DFT results

tetragonal Ba5O4 (I4/m) by r²SCAN+D3(BJ) => E_f -2.4 eV per atom
monoclinic Ru4Ir3RhCo6 (Pm) by PET-OMat-S (machine-learned potential) => G_VRH 135.3 GPa, VRH Young's modulus 338.2 GPa, highest Gamma-point phonon wavenumber of the calculated cell 258.0 cm-1, mixing energy relative to Ru2Rh2Co3 and Ru2Ir2Co3 in the R3m structure -1.227 meV/atom, Hill-averaged Poisson ratio 0.250, longitudinal sound velocity vl (polycrystalline) 5.556 km s⁻¹
triclinic ReSTe (P-1), two-dimensional crystal, 3 layers thick by TASK => IP 5.0 eV
orthorhombic Zn3STe2 (Imm2) by PBEsol (remark: doubtful) => mh* (harmonic average over directions) 0.214 m_e
monoclinic Ge2Si (Cm), Ga_Si center (site 2 of 4), 12.5% Ga substitution by r²SCAN => calculated widest gap in the density of states around EF 0.288 eV, calculated HOMO-LUMO energy gap ΔEHL 0.000 eV
hexagonal Sc2Fe3Al (P63/mmc) by r²SCAN (remark: doubtful) => single-crystal elastic constant C44 50.15 GPa, Hill-averaged Poisson ratio 0.241, longitudinal sound velocity vl (polycrystalline) 5.986 km s⁻¹, polycrystalline transverse sound velocity 3.497 km s⁻¹, elastic-constant Debye temperature TD 465.1 K
Zr2Sn (P63/mmc), Hf substituting for Zr (11-fold site), 1 in 24 by r²SCAN+SOC => electronic DOS in a window of about ±0.4 eV centered on the Fermi energy 0.562 states/eV per atom
monoclinic LaBiO3 (P21/c) by PBEsol => elastic-constant Debye temperature TD 246.9 K
W5Mo2C7 (P-6m2) by PET-OMAD-S (machine-learned potential) => G_VRH 242.9 GPa, VRH Young's modulus 593.4 GPa, single-crystal elastic constant C11 625.8 GPa, single-crystal elastic constant C12 183.5 GPa, single-crystal elastic constant C13 196.8 GPa, single-crystal elastic constant C33 816.7 GPa
orthorhombic Fe3PtPd2 (Pmmm), (1 1 0) facet, thickness t = 6.5 Å by r²SCAN => electron work function 4.8 eV
CdAs2 (I4122), W substituting for Cd, 1 in 8 by MS-PBEl (remark: doubtful: the moment doesn't fit the electron count, so bands are partly filled on this k-mesh) => total magnetic moment per cell 1.851 Bohr magnetons, max. atomic spin moment ms 1.184 Bohr magnetons
orthorhombic WPt2 (Cmcm) by HSE06 => electronic DOS in a window of about ±0.2 eV centered on the Fermi energy 0.314 states/eV per atom
La2Rh2Bi, (100) surface slab, ca. 8 Å thick, in the ordered crystal's own setting, outermost La sites occupied by Ce by PBEsol => spin polarization near the Fermi level 79.59 %, max. atomic spin moment ms 0.606 Bohr magnetons
triclinic In2Al4AsSb5 (P1), neutral Sb_In center (next to 1 As and 3 Sb), 24-atom host supercell by r²SCAN => average nearest-neighbor outward relaxation at the defect site 0.127 angstrom, maximum change in position of a host atom 0.334 angstrom
orthorhombic MgHg2S3 (Cmc21), (1 0 0) facet, thickness t = 12.3 Å by HSE06 => mean nearest-neighbour distance 2.460 angstrom, geometric slab thickness excluding atomic radii 10.38 angstrom, shortest nearest-neighbor distance 2.426 angstrom
rhombohedral Ti4MoC5 (R-3m), Hf_Ti center (site 1 of 2), 1 of 16 replaced by PBEsol => substitution energy E_sub 0.3 eV
Ti2ZnGe3, (110) surface slab, ca. 8 Å thick, in the ordered crystal's own setting, outermost Ti sites occupied by Mn by HSE06 => calculated band-gap energy 0.0 eV
monoclinic In5AlP4As2 (Pm), Hg_Al center, 1 of 4 replaced by PBEsol+D3(BJ) => calculated widest gap in the density of states around EF 0.534 eV, calculated HOMO-LUMO energy gap ΔEHL 0.000 eV
triclinic K3BiO4 (P-1), neutral O_i center, 32-atom cell, chemical potentials of the pure elements by PBEsol => defect formation enthalpy ΔHf 0.5 eV
tetragonal Zr2AgSe4 (I41/amd) by MS-PBEl => electronic DOS in a window of about ±0.4 eV centered on the Fermi energy 0.435 states/eV per atom
cubic Sc2ZnGa (Fm-3m) by PET-OMat-S (machine-learned potential) => cell volume per atom 19 Å³ per atom
rhombohedral IrRh4 (R-3m), (10-11) facet, thickness t = 9.3 Å by N12 (remark: doubtful: it includes the strain energy of another functional's geometry) => specific surface energy 2.7 J m-2
HfPtGe (Pnma), (001) surface, 19.1 Å film by LDA => electron work function 4.5 eV
monoclinic calcium orthosilicate (C2/c), (0 1 0) facet, thickness t = 11.0 Å by LDA => CBM depth below vacuum 2.8 eV